First-principles data

Crystal; Space group; Functional; Calculated band gap [eV]
SrPbZn2O2S2; No. 156; HSE06; 3.32